DFT results

Task: estimate the HSE06+D3(BJ) result for AsOF (Pna21) (uniaxial [001] strain of +2%) (remark: without LO-TO splitting).
Answer: highest Γ-point phonon frequency 837 cm-1

Task: estimate the MACE-MPA-0 (machine-learned potential) result for Al2TaC3 (P-3m1) ((10-10) in-plane biaxial strain of +1%) (remark: without LO-TO splitting).
Answer: highest Γ-point phonon frequency 591 cm-1